| Crystal | System | Theory | Remark | Result |
|---|---|---|---|---|
| gaseous AsH2Br | name: bromoarsine | CCSD(T)//ωB97X-D3(BJ) | - | vertical IP 9.98 eV |
| gaseous Fe(CO)4(NH3) | name: amminetetracarbonyliron | ωB97M-V//ωB97X-D3(BJ) | not checked against measurements; the double hybrid and the other functionals disagree | vertical IP 7.30 eV; adiabatic electron affinity (optimised anion fragmented but still loosely held together) 1.25 eV |
| gaseous B(OH) | name: hydroxoboron | ωB97M-V//ωB97X-D3(BJ) | not checked against measurements | vertical IP 9.98 eV; adiabatic IP 9.73 eV |
| gaseous FNO2 | name: nitryl fluoride | CCSD(T)//ωB97X-D3(BJ) | not checked against measurements | vertical IP 13.45 eV; adiabatic ionisation energy (cation relaxes to weakly associated fragments) 11.72 eV; AEA (highly stretched anion) 1.73 eV; vertical detachment energy of the anion (strongly elongated geometry) 3.66 eV |
| gaseous InBr3(PMe3) | name: tribromo(trimethylphosphine)indium | r2SCAN-D4//ωB97X-D3(BJ) | not checked against measurements | vertical IP 8.83 eV; adiabatic ionisation energy (cation relaxes to weakly associated fragments) 8.53 eV; adiabatic electron affinity (AEA) 1.55 eV; vertical detachment energy (VDE) of the anion 2.63 eV |
| gaseous 1-C6H12 | name: 1-hexene | CCSD(T)//ωB97X-D3(BJ) | - | vertical IP 9.78 eV; adiabatic IP 9.35 eV |
| gaseous P4 | name: tetraphosphorus | CCSD(T)//ωB97X-D3(BJ) | - | vertical IP 9.72 eV |
| gaseous GaMe(NHMe) | name: methyl(methylamido)gallium | r2SCAN-D4//ωB97X-D3(BJ) | not checked against measurements | vertical IP 7.43 eV; adiabatic IP 6.27 eV; vertical electron affinity (VEA) 0.64 eV; adiabatic electron affinity (AEA) 1.13 eV; vertical detachment energy (VDE) of the anion 1.40 eV |